Computed values

Pd₅Sb₃Tl (010) [Cmcm] by r²SCAN → work function Φ 4.45 eV
Zr2Cu2Si3 [P4/nmm], (114) surface by r²SCAN → work function Φ 4.23 eV
HfIr₂ (100) [Cmmm] by r²SCAN → work function Φ 4.83 eV
IrNd₃Si₂ (100) [Pnma] by r²SCAN → work function Φ 2.84 eV
B₂CeRu₂ (101) [Fddd] by r²SCAN → work function Φ 3.74 eV
CuGe₂Hf (103) [P4/nmm] by r²SCAN → work function Φ 4.50 eV
Sn5Te6 [C2/m], (110) surface by r²SCAN → work function Φ 4.73 eV
Ni₅TaZn₂ (114) [I4/mmm], treated as non-magnetic by r²SCAN → work function Φ 4.94 eV
Ni5B2 [C2/c], (11-1) surface, no spin by RPBE → work function Φ 4.66 eV
CaPb (110) [P4/mmm] by r2SCAN+rVV10 → work function Φ 3.05 eV
tantalum triselenide (001) [P2₁/m] by r2SCAN+D4 → work function Φ 5.51 eV
HfN₄Ti₄ (310) [I4/m] by r2SCAN+rVV10 → work function Φ 3.11 eV